DFT results

| formula | space group | functional | result |
|---|---|---|---|
| CaMg$_{11}$Pd | C2/m, No. 12 | r²SCAN | hyperbolic bandwidth 0.00 eV; absorptive part ε$_{2}$ of the interband dielectric function averaged from 800 to 2500 nm 48 |
| Hf$_{3}$Ni$_{4}$As$_{4}$ | Pm, No. 6 | r²SCAN | n(Hf 5d) per atom summed over filled states 3.2; mean energy of the filled hafnium 5d states measured from the Fermi level -3.38 eV; n(Ni 3d) per atom summed over filled states 8.9; mean energy of the filled nickel 3d states measured from the Fermi level -2.34 eV; n(As 4s) per atom summed over filled states 1.5; mean energy of the filled arsenic 4s states measured from the Fermi level -12.41 eV |